α-cristobalite SiO2(101) surface with 4.9 single silanol groups per nm², band of the bend of OH bonded to Si (the 3rd highest in wavenumber of 3 such; 3 modes per cell) at the reacting site before the step Hf-O-H* + HfCl4 → Hf-O-HfCl3* + HCl (earlier: HfCl4 binds at O-H and loses Cl as HCl, then H2O replaces the grafted group's Cl with OH, releasing HCl (three times)), simulation cell of 1.6 nm² by DFT-PBEsol (remark: such values missed their lab check in r2SCAN+rVV10; less sure, as it couples to atoms that were held) => harmonic vibrational frequency (intensity-weighted average) 892 1/cm
gaseous Zn(NH2), name: amidozinc by ωB97X-D3(BJ) => harmonic vibrational frequency of mode 1 of 6 (ascending order) 451 1/cm, harmonic vibrational frequency of mode 2 of 6 (ascending order) 592 1/cm, harmonic vibrational frequency of mode 3 of 6 (ascending order) 696 1/cm, harmonic vibrational frequency of mode 4 of 6 (ascending order) 1552 1/cm, harmonic vibrational frequency of mode 5 of 6 (ascending order) 3523 1/cm, harmonic vibrational frequency of mode 6 of 6 (ascending order) 3615 1/cm
bare Ru(0001), band of the C-C stretch of CH bonded to two C and Ru (mixed with the bend of CH bonded to two C and Ru; the 3rd highest in wavenumber of 4 such; one mode per cell) at the reacting site after the step aniline → NHPh* + H* (aniline dissociates at a bond to H), 1.0 nm² cell by r2SCAN+rVV10 (remark: such values missed their lab check in r2SCAN+rVV10; the product may have lower forms) => harmonic frequency 989 1/cm, harmonic wavenumber after deuteration (H → D) 779 1/cm
β-Si3N4 (P63/m), Mg on Si's site next to Si on N's site, charge +3, C1 but nearly Cs symmetry, local vibrational mode: the highest of 2, mainly a stretch of N-Si by PBEsol at r2SCAN's lattice (remark: may depend on the cell's size and k-points; may lie within the host's longitudinal optical band) => harmonic vibrational frequency 1124 1/cm
diamond cubic Si (Fd-3m, #227), B–Pt complex (BSi–PtSi), charge 0, Cs but nearly C3v symmetry, local vibrational mode: the 2nd highest of 2 by RPBE at r2SCAN's lattice => harmonic vibrational frequency (64-site supercell, single k-point) 580 1/cm
Ga1 In1 O4 Zn1 (P2/m, #10), N–Si complex (NO–SiGa), Ga and Zn ordered in rows, charge +2, C1 symmetry, local vibrational mode: the highest of 3, shared by the defect's N and Si by PBEsol at r2SCAN's lattice (remark: its lab check passed, but had no case like this) => harmonic vibrational frequency 892 1/cm
diamond-cubic Ge, S–Sb complex (SGe–SbGe), at the measured lattice, charge +1, C3v symmetry, local vibrational mode: the only one, 2-fold degenerate by DFT-PBEsol => harmonic vibrational frequency (64-site supercell, single k-point) 296 1/cm
gaseous LaOF⁻, doublet, anion of: fluorooxolanthanum by ωB97X-D3(BJ) (remark: the ion may have a lower form) => harmonic vibrational frequency of mode 1 of 3 (ascending order) 163 1/cm, harmonic vibrational frequency of mode 2 of 3 (ascending order) 423 1/cm, harmonic vibrational frequency of mode 3 of 3 (ascending order) 742 1/cm
HfZrO4 (Pc), Ga on Hf's site next to interstitial H, polar orthorhombic phase, Hf and Zr in alternate (001) planes, charge -2, C1 symmetry, local vibrational mode: the 3rd highest of 3 by RPBE at r2SCAN's lattice (remark: the structure may be metastable in r2SCAN) => harmonic vibrational frequency 1075 1/cm
hydroxylated (-111) surface of monoclinic ZrO2 with 4.5 bridging OH groups per nm², gain peak (mostly the O-H stretch of OH bonded to two Zr) in the infrared difference spectrum (after less before, reacting groups only, field normal to the surface, 20 cm-1 line width) of the step O-H* + MoO2Cl2 → O-MoO2Cl* + HCl, simulation cell of 1.3 nm² by r2SCAN+rVV10 (remark: such values missed their lab check in r2SCAN+rVV10; the product may have lower forms) => harmonic frequency 3832 1/cm
gaseous HfHF2⁻, singlet, anion of: difluorohydridohafnium by ωB97X-D3(BJ) => harmonic vibrational frequency of mode 1 of 6 (ascending order) 104 1/cm, harmonic vibrational frequency of mode 2 of 6 (ascending order) 174 1/cm, harmonic vibrational frequency of mode 3 of 6 (ascending order) 339 1/cm, harmonic vibrational frequency of mode 4 of 6 (ascending order) 570 1/cm, harmonic vibrational frequency of mode 5 of 6 (ascending order) 572 1/cm, harmonic vibrational frequency of mode 6 of 6 (ascending order) 1369 1/cm
hydroxylated (-111) surface of monoclinic HfO2 with 2.3 terminal OH/nm² and 2.3 bridging OH/nm², band of the Hf-O stretch of O bonded to Hf and Si (mixed with the skeletal bend at Si bonded to three C and O; one mode per cell) at the reacting site after the step O-H* + SiMe3Cl → O-SiMe3* + HCl, simulation cell of 1.3 nm² by r2SCAN+rVV10 (remark: such values missed their lab check in r2SCAN+rVV10; the product may have lower forms; less sure, as it couples to atoms that were held) => harmonic frequency 426 1/cm, harmonic wavenumber after deuteration (H → D) 402 1/cm